r2SCAN predicts that Cd$_3$Al$_3$SbAs$_2$Se$_3$ (Cm) has a density ρ of 4.831 g/cm3, a ⟨d$_{NN}$⟩ of 2.505 Å, an a of 7.265 Å, a b-axis lattice constant of 12.59 Å, a c of 7.371 Å and a ∠(a, c) of the conventional cell of 109.1 degrees.

LDA gives ordered Ga$_{0.5}$Al$_{0.5}$Sb (P2$_1$/m) a ΔH$_f$ of -0.02 eV atom⁻¹.

PBEsol gives Ba$_6$Sr$_2$MgCa$_3$ (Imm2) (remark: without LO-TO splitting) an ω$_{max}$(Γ) of 128 cm-1.

SevenNet-0 (machine-learned potential) gives HfPd6Zn (P4/mmm) a mean atomic volume of 15.8 A^3/atom.

r2SCAN predicts that ordered RbLiTe$_{0.5}$Se$_{0.5}$ (Imma) (+1% uniaxial strain along [001]) (remark: without LO-TO splitting) has an ω$_{max}$(Γ) of 338 cm-1.

r2SCAN gives KMgCuS$_2$ (P2/c) a minimum distance from Cu to its nearest neighbors of 2.134 Å and a maximum distance from Cu to its first-shell neighbors of 2.134 Å.

HSE06 predicts that FrBe$_2$BO$_3$F$_2$ (R32) has a calculated lowest direct band-gap energy E$_{dir}$ of 7.163 eV.

LDA predicts that MgYSn$_2$ (P4/mmm) has a mean atomic volume of 23.4 A^3/atom.

r2SCAN+SOC predicts that TiTaCSi (Pmm2) has a density of electronic states g(E) within roughly 0.2 eV on either side of the Fermi level of 0.484 states/eV per atom.

rMGGAC gives Li5PS (P4/mmm) (+0.8% uniaxial strain along [001]) (remark: doubtful: the run may have ended in a false, metastable or unconverged electronic or spin state) a calculated bandgap energy of 2.39 eV.

PBEsol gives PbLu$_2$O$_4$ (Cmcm) a ΔH$_f$ of -2.80 eV atom⁻¹.

PBEsol gives Al4NP2As (Cm) (remark: without LO-TO splitting) an ω$_{max}$(Γ) of 630 cm-1.